Computed values

Fe4IrIn5 (P4/mmm) was studied in GGA-PBEsol, where its volume equals 15.6 Å³ per atom.
Ir3CuN (Pm-3m) was studied in HSE06, where its volume equals 12.8 Å³ per atom.